Simulation summary

We ran LDA on a sheet of Ta3NbS8 (remark: doubtful: it includes the strain energy of another functional's geometry) and found that its formation energy per atom is -1.16 eV per atom.
When tetragonal Cu1 Sc1 Se2 [I-42d, tetragonal] is calculated with PBE (remark: doubtful: it includes the strain energy of another functional's geometry), the formation energy per atom is -0.97 eV per atom.
When a 2D form of monoclinic Br2 Cl2 Mn1 Ni1 [C2/m, monoclinic] (1 layer) is calculated with rVV10, the formation energy per atom is -0.84 eV per atom.
When orthorhombic Co2 Mo1 Nb1 Si2 [Pmn21, orthorhombic] is calculated with PBE, the formation energy per atom is -0.62 eV per atom.
When monoclinic Al3 As4 In1 [Cm, monoclinic] is calculated with PBEsol, the formation energy per atom is -0.37 eV per atom.
We ran rSCAN on orthorhombic Cu3 S2 Se2 Ta1 [Cmm2, orthorhombic] (remark: doubtful: it includes the strain energy of another functional's geometry) and found that its formation energy per atom is -0.67 eV per atom.
We ran MACE-MPA-0 (machine-learned potential) on orthorhombic Si4 Ti1 V1 [F222, orthorhombic] and found that its formation energy per atom is -0.50 eV per atom.
We ran MACE-MPA-0 (machine-learned potential) on rhombohedral Pb5 S3 Se1 Te1 [R3m, rhombohedral] and found that its formation energy per atom is -0.52 eV per atom.